Calculated properties

r²SCAN predicts that BaZn2Al5 (Immm, No. 71) has an E_f of -0.2 eV atom⁻¹. TM gives Hg substituting for Zn (site 2 of 2) in Zn3V2O8 (Cmce) (1 in 6) (remark: doubtful: it includes the strain energy of another functional's geometry) an energy of substitution of 2.9 eV. r2SCAN+SOC predicts that Ti4CP2N (P-3m1, No. 164) has a mean density of states in a window of roughly ±0.4 eV centred on E_F of 0.407 states/eV per atom. TM gives Fe2IrRh3Pt3 (Cm, No. 8) (remark: not the ground state; doubtful: it includes the strain energy of another functional's geometry) an E_f of -0.1 eV atom⁻¹.